Computed values

Within DFT (PBEsol), MoTi<sub>4</sub>Zr<sub>2</sub>N<sub>7</sub> [No. 12] is found to have a compression modulus of 287 GPa.

Within DFT (PBEsol), ZrScS [No. 129] is found to have a compression modulus of 86 GPa.